According to HSE, an added N atom (bonded to 3 Ge at 1.91 to 1.92 Å; 1.2 Å into the Ge from the interface) at a Ge dangling bond (backed by three Ge) with N in place of the Ge (charge -1; spin moment 1 μB; 1.2 Å into the Ge from the interface) in a stack of Al<sub>2</sub>O<sub>3</sub> on (001)-oriented Ge (remark: one small model of the interface) has a q_N (IAO, ground state) of -0.84 e.

At the HSE level, an N atom (bonded to 3 Ga at 1.91 to 1.94 Å; 0.0 Å from the defect's centre; 1.0 Å into the GaN from the interface at the N face (000-1) of GaN) at an N dangling bond (backed by three Ga) (charge 0; spin moment 1 μB; 1.0 Å into the GaN from the interface at the N face (000-1) of GaN) in a stack of Si<sub>3</sub>N<sub>4</sub>/GaN structure with polar interfaces (remark: one small model of the interface) shows a q_N (IAO, ground state) of -0.59 e.

According to HSE, an added N atom (bonded to 1 N at 1.25 Å, 1 O at 1.25 Å and 1 Hf at 2.26 Å; 0.2 Å into the amorphous HfO2 from the interface) at an O vacancy with 2 N in place of 2 O beside it (charge +6; 0.5 Å into the amorphous InGa3Zn2O8 from the interface) in a stack of a-HfO<sub>2</sub> on a-InGa<sub>3</sub>Zn<sub>2</sub>O<sub>8</sub> (remark: one small model of the interface; includes a wider rearrangement of the stack; an unsure alignment; atoms move off their sites; the defect has rebonded away from its first site) has a q_N (IAO, ground state) of 0.23 e.

At the HSE level, an N atom (bonded to 4 Ga at 1.95 to 2.08 Å; 3.0 Å from the defect's centre; 6.2 Å into the GaN from the interface at the N face (000-1) of GaN) at an N vacancy (charge -1; 6.2 Å into the GaN from the interface at the N face (000-1) of GaN) in a stack of pseudomorphic Al<sub>0.25</sub>Ga<sub>0.75</sub>N layer on a GaN(0001) substrate (remark: one small model of the interface; the alloy is an ordered stand-in) shows a q_N (IAO, ground state) of -0.83 e.

At the HSE level, an N atom (bonded to 1 N at 1.52 Å, 2 Si at 1.90 to 1.92 Å and 1 Ga at 2.13 Å; 0.0 Å from the defect's centre; 1.4 Å into the amorphous Si3N4 from the interface at the metal face (0001) of Al0.25Ga0.75N) at an N dangling bond (backed by two Si and one Ga) (charge +1; 1.4 Å into the amorphous Si3N4 from the interface at the metal face (0001) of Al0.25Ga0.75N) in a stack of Si<sub>3</sub>N<sub>4</sub>/Al<sub>0.25</sub>Ga<sub>0.75</sub>N structure with polar interfaces (remark: one small model of the interface) shows a q_N (IAO, ground state) of -0.63 e.

According to HSE, an added N atom (bonded to 1 O at 1.21 Å and 1 Hf at 2.16 Å with an angle of 162°; 0.1 Å into the orthorhombic Hf0.5Zr0.5O2 from the interface) at an O vacancy with added N (charge +3; spin moment 2 μB; 0.1 Å into the orthorhombic Hf0.5Zr0.5O2 from the interface) in a stack of (100)-oriented orthorhombic Hf<sub>0.5</sub>Zr<sub>0.5</sub>O<sub>2</sub> on amorphous SiO<sub>2</sub> (remark: one small model of the interface; the alloy is an ordered stand-in; includes a wider rearrangement of the stack; atoms move off their sites) has a q_N (IAO, ground state) of -0.17 e.

At the HSE level, an added N atom (bonded to 2 O at 1.19 to 1.32 Å with an angle of 114°; 5.2 Å into the amorphous InGaZn4O7 from the interface) at N on O's site with added H (charge +6; 4.0 Å into the amorphous InGaZn4O7 from the interface) in a stack of a-HfO<sub>2</sub> on a-InGaZn<sub>4</sub>O<sub>7</sub> (remark: one small model of the interface; includes a wider rearrangement of the stack; an unsure alignment; atoms move off their sites) shows a q_N (IAO, ground state) of 0.31 e.

According to HSE, an N atom (bonded to 3 Si at 1.73 to 1.74 Å; 2.8 Å from the defect's centre; 3.7 Å into the amorphous Si3N4 from the other interface) at an N vacancy (charge 0; spin moment 1 μB; 4.3 Å into the amorphous Si3N4 from the interface) in a stack of Si<sub>3</sub>N<sub>4</sub> on (001)-oriented Si (remark: one small model of the interface) has a q_N (IAO, ground state) of -1.11 e.

At the HSE level, an N atom (bonded to 1 H at 1.03 Å and 3 Si at 1.84 to 1.90 Å; bonded to the added H; 0.8 Å into the 4H-SiC from the interface) at interstitial H (charge +1; 0.1 Å into the amorphous SiO2 from the interface) in a stack of nitrided SiO<sub>2</sub> film on a 4H-SiC(11-20) substrate (remark: one small model of the interface) shows a q_N (IAO, ground state) of -0.89 e.